[r²SCAN+rVV10 on rescaled rev-vdW-DF2 geometries] interstitial oxygen beneath the stepped Ir(211) surface, 4 O* per cell, areal density 5.5 nm⁻², weakest-binding one moved to its minimum-energy site 2.15–4.3 Å under the surface, other O* staying adsorbed (remark: the same calculation in rev-vdW-DF2 missed its lab check on pure metals): energy relative to O on the surface = 3.24 eV